DFT results

[DFT-HSE06] LiThNSe (R-3m), +6.75% shear strain between [11-20] and [1-100]: mean NN distance = 2.406 Å, shortest Se–X distance (X in the first shell) = 2.474 Å, longest center-to-vertex distance in the Se coordination polyhedron = 2.608 Å